DFT results

| Crystal | Symmetry | Case | Method | Remark | Result |
|---|---|---|---|---|---|
| NaLiB2C2 | #187 | +1% [0001] uniaxial strain | CHGNet 0.3.0 (machine-learned potential) | - | energy relative to the unstrained cell 0.277 meV/atom; uniaxial stress, positive in tension 0.930 GPa |
| AlB2-type CrB2 | #191 | - | LAK | - | net moment 0.0 μB/atom |
| TaNbMn2Cr2 | Imm2 | - | r²SCAN | doubtful | volume 14 Å³/atom |
| NbSnSe4 | - | atomically thin sheet | r²SCAN | - | work function 5.5 eV |
| LiTiNO | Pmmn | - | DD-RSH-CAM | - | calculated band gap 2.6 eV |
| NiGaSi2O6 | #146 | R3-ordered, unlike-pair fraction 50% | r²SCAN | - | energy of formation -2.1 eV/atom |
| Ba2CdWO6 | #225 | at the lattice parameters of Ba2ZnWO6 | SevenNet-l3i5 (machine-learned potential) | - | shear modulus (Hill average) 63.29 GPa; Young's modulus (Hill average) 169.7 GPa; elastic constant C11 284.0 GPa; elastic constant C12 123.9 GPa; elastic constant C44 54.06 GPa; Poisson's ratio (Hill average) 0.341 |
| C3Cl3N3 | #15 | - | rVV10 | - | lattice constant a 12.77 Å; lattice constant b 7.361 Å; lattice constant c 7.369 Å; density 2.044 g/cm³; mean distance to the nearest neighbour 1.467 Å; β of the conventional cell 120.1 ° |
| RuCu6Pd2 | Immm | - | GGA-PBEsol | doubtful | energy of formation 0.1 eV/atom |
| Ge2H6O2S | #63 | - | rVV10 | - | calculated band gap 2.6 eV |
| CdZn2Te3 | #156 | - | MACE-MPA-0 (machine-learned potential) | - | energy of formation -0.5 eV/atom |
| Co4Pd5PtNi2 | #1 | P1-ordered, unlike-pair fraction 25% | WC | - | net moment 0.9 μB/atom |
| Ca2PdH4 | #139 | - | PET-MAD-S 1.6 (machine-learned potential) | - | bulk modulus 47 GPa |
| HgSn2Se3 | #139 | - | HSE | doubtful: it includes the strain energy of another functional's geometry | energy of formation -0.3 eV/atom |
| Na3Cu3P2S8 | #1 | - | HSE | - | energy of formation -0.7 eV/atom |
| AgAlSTe | #5 | C2 ordering | PBEsol+D3(BJ) | doubtful: it includes the strain energy of another functional's geometry | energy relative to the I212121 order 4.287 meV/atom |
| NaHoO2 | #166 | - | r²SCAN | - | volume 14 Å³/atom |
| ZnTiF6 | Fm-3m | at 12 GPa | AM05 | - | calculated band gap 4.5 eV |
| Ge4SiC3 | #187 | - | r²SCAN | doubtful: it includes the strain energy of another functional's geometry | energy of formation 1.3 eV/atom |
| AlBN2 | P3m1 | - | r²SCAN | - | energy of formation -1.1 eV/atom |
| RbMgNaTe2 | #119 | - | DD-RSH-CAM | - | calculated band gap 3.0 eV |
| HfSiO4 | #216 | +2.4% axial strain along [110] at fixed cross-section | G0W0+BSE | - | binding energy of the lowest direct exciton 1.247 eV; refractive index at 589 nm with excitons 1.587 |
| W2Fe3As | #194 | 120° spin configuration | GGA-PBEsol | - | net moment 0.0 μB/atom |
| C22H12Se4 | #2 | - | LDA | doubtful | hole mass (harmonic mean over directions) 2.482 m_e |